Simulation summary

Pbcn-phase Hf0.75Zr0.25O2 with Sc substituting 12.5% of the cations, compensated by O vacancies at 3.12% of O sites (zero external stress, random alloy modelled by one Hf21Zr7Sc4O62 SQS) was studied in r2SCAN+rVV10, where its effective coordination number of Sc equals 5.1, its mean bond length of scandium atoms equals 2.060 Å, its effective coordination number of Hf equals 5.7, its mean bond length of hafnium atoms equals 2.075 Å, its effective coordination number of Zr equals 5.8 and its mean bond length of zirconium atoms equals 2.098 Å. Within RPBE + harmonic transition-state theory on rescaled rev-vdW-DF2 geometries and vibrations, near-surface outward diffusion of atomic F in the Al-terminated NiAl(100) slab (4.5 at./nm² of adsorbed F (3 per simulation cell), weakest-bound atom migrating from the deeper (2.15–4.3 Å) to the shallower (≤ 2.15 Å) subsurface region, most stable site in each, others as surface spectators) (remark: not checked against measurements) is found to have a base-10 logarithm of the rate constant in s⁻¹ at 200 °C of 11.4, a base-10 logarithm of the rate constant in s⁻¹ at 300 °C of 11.7 and a base-10 logarithm of the rate constant in s⁻¹ at 400 °C of 11.8. GaN, layered hexagonal, buckling suppressed by constraint, cation-site dopants Mg (8.33%) and Sn (8.33%) (zero external stress, random alloy modelled by one Ga40Mg4Sn4N48 SQS) was studied in DFT (PBEsol) (remark: not checked against measurements), where its a equals 3.359 Å and its lattice constant c equals 4.701 Å. Within rev-vdW-DF2//r2SCAN+rVV10, the etch step (*Ge)(*GeH)(*Si)SiH → the surface without it + SiH2(g) (SiH2 leaving, with its neighbour's H) on dimerized Si0.5Ge0.5(100)-(2×1) with all dimer atoms singly capped by hydrogen (at the Si that starts bonded to H at 1.49, Si at 2.36, Ge at 2.40 and Ge at 2.45 Å, whose 2.40 Å bond breaks, whose 2.36 Å bond breaks, whose 2.45 Å bond breaks, 1.22 nm² cell) (remark: r2SCAN+rVV10 missed its lab check on barriers; for the first to leave a perfect terrace; one random arrangement of the alloy; other bonds change too; the products lie above the transition state; the saddle covers only part of the step) is found to have a ΔE_overall (maximum of later-state minus earlier-state energy, incl. desorption) of 4.93 eV.